Within r2SCAN ΔSCF on r2SCAN+rVV10 geometries, an O atom (in C12H9Co2O6; bonded to C, and to Si of the surface; O-C 1.32 Å, O-surface Si 1.69 Å; one of 2 alike) of reacted dicobalt hexacarbonyl tert-butylacetylene (split into C12H9Co2O6 (on N and Si) and H (on N)) on clean (0001) surface of β-Si3N4 (at a coverage of 0.67/nm²) (remark: its lab check passed, but had no case like this; the surface is metastable, as it has a lower form; other products may be lower) is found to have a core-level O 1s binding energy (from the vacuum level of the adsorbate-free surface, calibrated to one measured line) of 537.82 eV. C on O's site in hexagonal La2O3 (P-3m1) (net spin 0 μB at charge +4 and 1 μB at charge +3, in a metastable form at charge +3) was studied in DFT-r2SCAN (remark: it has rearranged away from the named sites; one charge is never the lowest (negative U); from an extrapolated curve; such barriers missed their lab check, and real ones can be far lower), where its classical capture barrier from the configuration-coordinate curves (electron capture at charge +4) equals 0.06 eV. Within ωB97X-D3(BJ), gaseous NiHBr(CO)3 is found to have a dipole moment of 4.01 D. Within DFT-r2SCAN, P on Ge's site next to interstitial O in zinc-blende SiGe (F-43m) (an ordered alloy, charge -1, C2v symmetry, local vibrational mode: the 3rd highest of 8) is found to have a share of the mode's kinetic energy (on the defect's P) of 0.43, a share of the mode's kinetic energy (on a Si 2.28 Å from the defect's P, the higher in share of 2 such) of 0.18, a share of the mode's kinetic energy (on a Si 2.28 Å from the defect's P, the lower in share of 2 such) of 0.18, a share of the mode's kinetic energy (on a Si 1.72 Å from the defect's O, the higher in share of 2 such) of 0.07, a share of the mode's kinetic energy (on a Si 1.72 Å from the defect's O, the lower in share of 2 such) of 0.07 and an angle of the motion from a ⟨110⟩ direction (for the defect's P) of 0 degrees. Na on Ga's site in luzonite Ga3AlAs4 (P-43m) (an ordered alloy) was studied in DD-RSH-CAM, where its highest stable charge equals 0.00 e and its lowest stable charge equals -2 e. Within DFT-HSE06, a Mg dopant on a Ga site adjacent to a Si dopant on a Ga site in β-Ga2O3 (charge +1, spin 1/2, on the Ga site with 4 O at a mean 1.84 Å and the Ga site with 6 O at a mean 2.00 Å, about C1 symmetry, nucleus: Ga with 4 O at 1.83 to 1.87 Å, 4.36 Å from the atom with the most spin) (remark: the sign means little, as η is near 1) is found to have a quadrupole coupling eQVzz/h of ⁶⁹Ga of 17.1 MHz and a field-gradient asymmetry η of 0.96. Within G0W0@ωB97X-D3(BJ)//ωB97X-D3(BJ), gaseous Rh(C2H4)(CO) (name: carbonyl(ethylene)rhodium) (remark: not checked against measurements) is found to have a binding energy of occupied level 13 (counted from the highest, with levels of like energy grouped) of 18.6 eV, a binding energy of occupied level 14 (counted from the highest, with levels of like energy grouped) of 19.5 eV, a binding energy of occupied level 15 (counted from the highest, with levels of like energy grouped) of 24.3 eV and a binding energy of occupied level 16 (counted from the highest, with levels of like energy grouped) of 34.4 eV. A Se dopant on an O site in rhombohedral BaTiO3 (R3m) was studied in DD-RSH-CAM, where its transition level above valence band (+4/+2) equals 1.95 eV, its transition level below conduction band (+4/+2) equals 3.24 eV, its transition level above valence band (+2/0) equals 2.28 eV and its transition level below conduction band (+2/0) equals 2.91 eV. An N atom (in C6H16NSi; bonded to 2 C and Si) of reacted SiH3(NiPr2) (split into C6H16FNSi (with F from the slab, with no bond to the surface) and H (on Si)) on F–Si(100)(2×1) with one Si–F bond per dimer atom (at a coverage of 0.85/nm²) was studied in PBEsol ΔSCF on r2SCAN+rVV10 geometries (remark: its lab check passed, but had no case like this; other products may be lower), where its core-level N 1s binding energy (from the vacuum level of the adsorbate-free surface, calibrated to one measured line) equals 403.90 eV. initially bare rutile SnO2(110), after adsorbing 3.1 HF per nm² (1.29 nm² cell) was studied in HSE06//r2SCAN+rVV10 (remark: sensitive to the slab's thickness), where its highest occupied level of the slab's upper half (relative to vacuum) equals -9.02 eV and its lowest unoccupied level of the slab's upper half (relative to vacuum) equals -5.65 eV. Within PBEsol ΔSCF on HSE06 geometries, a Si atom (bonded to 2 Si at 2.33 to 2.36 Å and 2 Ge at 2.39 to 2.43 Å; 3.9 Å from the defect's centre; 4.9 Å into the Si0.5Ge0.5 from the interface) at a Si vacancy (charge -1; spin moment 1 μB; 7.7 Å into the Si0.5Ge0.5 from the interface) in a stack of Si0.5Ge0.5 biaxially strained to match the underlying Si(001) substrate (remark: atoms' shifts narrowly missed their lab check; one small model of the interface; the mean of any spin-split line; the frozen core made Si's shifts 12% too large in test molecules) is found to have a core-level Si 2p binding-energy shift (relative to the mean line inside the Si0.5Ge0.5 without the defect) of -0.35 eV. Within DLPNO-CCSD(T)/CBS//B3LYP-D4 plus ωB97M-V/SMD solvation, the wet-etch step in which aqueous OH⁻ breaks the Si-N bond of the SiCN cluster model SiF3-NHCH3 (associative pathway, 3 additional explicit waters, etchant concentration 1 mol/L) (remark: this method missed its lab check; ωB97M-V's Si-N barriers are far below those from measured etch rates) is found to have a Gibbs energy barrier at 25 °C (largest rise from the reactants or any minimum reached first) of 44.0 kJ/mol and a log10 of the Eyring rate per bond in s⁻¹ (25 °C, 1 mol/L of etchant) of 5.1. Within HSE06 at r2SCAN's lattice, Si on In's site next to interstitial O in bixbyite In2O3 (Ia-3) (charge +1, C1 symmetry, local vibrational mode: the highest of 5 found about its light atoms, mainly a stretch of O-O) (remark: its lab check passed, but had no case like this) is found to have a harmonic wavenumber of 1039 cm-1. A free-standing (010) slab, 1.24 nm thick, of orthorhombic Si2 Ti1 (Fddd) (18-atomic-layer slab, a shortest and c longest, Si termination on both sides, each cut 0.72 Å above the next Ti plane, ordered Cl overlayer adsorbed on the top side at a coverage of 4.9 atoms nm⁻², T = 300 K, I ∥ [10-1]) was studied in PBEsol on rescaled r2SCAN geometries (remark: not checked against measurements), where its ballistic conductance per width equals 5.71 G₀/nm, its ballistic conductance per cross-sectional area equals 0.360 ×10¹⁵ S/m², its ratio to the bulk's ballistic conductance per area equals 0.615, its ratio to the bulk's conductivity (at the same constant relaxation time) equals 0.389 and its ratio to the clean film's ballistic conductance (along the same crystal direction) equals 0.781. An O atom (bonded to 3 In at 2.07 to 2.19 Å) in amorphous In-Ga-Zn-O (In:Ga:Zn = 5:1:3) (melt-quench model no. 6, without defects) was studied in LAK on r2SCAN geometries (remark: such values missed their lab check; a learned potential made the glass), where its quadrupole coupling C_Q of ¹⁷O equals 3.34 MHz. Within DFT-HSE06, a Cl dopant on an O site adjacent to a Ta dopant on a Zr site in monoclinic ZrO2 (charge 0, spin 1, on the O site with 3 Zr at a mean 2.09 Å, about C1 symmetry, nucleus: O with 1 Ta at 2.10 Å and 3 Zr at 2.14 to 2.27 Å, 2.1 Å from the atom with the most spin) is found to have a principal ¹⁷O hyperfine value (smallest in size) of 1.30 MHz, a principal ¹⁷O hyperfine value (middle in size) of -5.81 MHz, a principal ¹⁷O hyperfine value (largest in size) of 6.49 MHz and a core-polarization part of the isotropic ¹⁷O hyperfine coupling of 2.21 MHz.